intermetallic YScMgAl (F-43m) by DFT-r2SCAN => mean Bader charge (Y) 1.18 e, mean Bader charge (Sc) 1.20 e, mean Bader charge (Mg) 0.64 e, mean Bader charge (Al) -3.02 e
bismuth aluminum sulfide (Bi3AlS6) (Cmc2_1) by r2SCAN+rVV10 => mean Bader charge (Bi) 1.44 e, mean Bader charge (Al) 2.34 e, mean Bader charge (S) -1.11 e
calcium copper nitride (CaCuN) (P4_2/mmc) by DFT-r2SCAN => mean Bader charge (Ca) 1.44 e, mean Bader charge (Cu) 0.22 e, mean Bader charge (N) -1.66 e
scandium gallium germanide (ScGa2Ge) (P4/mmm) by DFT-r2SCAN => mean Bader charge (Sc) 1.45 e, mean Bader charge (Ga) -0.32 e, mean Bader charge (Ge) -0.80 e
intermetallic BaRh4Bi12 (Im-3) by r2SCAN+rVV10 => mean Bader charge (Ba) 1.23 e, mean Bader charge (Rh) -0.59 e, mean Bader charge (Bi) 0.09 e
SrY4Zn5 (P4/mmm) by DFT-r2SCAN => mean Bader charge (Sr) 1.23 e, mean Bader charge (Y) 1.48 e, mean Bader charge (Zn) -1.43 e
intermetallic Sr3Ag3Zn2 (Cmcm) by DFT-r2SCAN => mean Bader charge (Sr) 1.31 e, mean Bader charge (Ag) -1.04 e, mean Bader charge (Zn) -0.40 e
strontium iridium platinum silicide (Sr2IrPt3Si4) (P-4m2) by DFT-r2SCAN => mean Bader charge (Sr) 1.39 e, mean Bader charge (Ir) -1.17 e, mean Bader charge (Pt) -1.63 e, mean Bader charge (Si) 0.82 e
palladium gold antimonide (Pd14AuSb) (Amm2) by DFT-r2SCAN => mean Bader charge (Pd) -0.04 e, mean Bader charge (Au) -0.24 e, mean Bader charge (Sb) 0.78 e
ordered GeTe0.5S0.5 (P2_1/m) by DFT-r2SCAN => mean Bader charge (Ge) 0.66 e, mean Bader charge (Te) -0.43 e, mean Bader charge (S) -0.88 e
niobium molybdenum selenide (Nb3MoSe8) (Pm) by r2SCAN+rVV10 => mean Bader charge (Nb) 1.52 e, mean Bader charge (Mo) 1.07 e, mean Bader charge (Se) -0.70 e
Cu4ZnSn (F-43m) by DFT-r2SCAN => mean Bader charge (Cu) -0.16 e, mean Bader charge (Zn) 0.37 e, mean Bader charge (Sn) 0.29 e
intermetallic SrRhGa3 (I4mm) by DFT-r2SCAN => mean Bader charge (Sr) 1.38 e, mean Bader charge (Rh) -1.10 e, mean Bader charge (Ga) -0.09 e
intermetallic CrRh9Ir2 (P4/mmm) by DFT-r2SCAN => mean Bader charge (Cr) 1.01 e, mean Bader charge (Rh) -0.07 e, mean Bader charge (Ir) -0.18 e
intermetallic Sc5Mg4Co2 (Pbam) by DFT-r2SCAN => mean Bader charge (Sc) 1.09 e, mean Bader charge (Mg) 0.10 e, mean Bader charge (Co) -2.94 e
manganese vanadium tungsten oxide (MnVWO6) (P-1) by r2SCAN+U => mean Bader charge (Mn) 1.66 e, mean Bader charge (V) 2.18 e, mean Bader charge (W) 3.16 e, mean Bader charge (O) -1.17 e